| compound | system | functional | remark | quadrupole coupling C_Q of ²H [MHz] | field-gradient asymmetry η |
|---|---|---|---|---|---|
| InGaZnO₄ in the amorphous state | H atom (neighbours Ga at 1.62 Å (which has 3 O), In at 2.21 Å (5 O); nearest O at 2.58 and 2.96 Å) at an O vacancy holding two H (charge +2; as one H on metal and a hydroxyl; the missing O was bonded to 2 In and 1 Ga; nearest metals Ga at 1.8 Å, In at 2.1 Å, In at 3.0 Å, Ga at 3.7 Å and Ga at 3.7 Å) | LAK on r2SCAN geometries | such values missed their lab check, which had only other elements; a learned potential made the glass | 0.062 | 0.34 |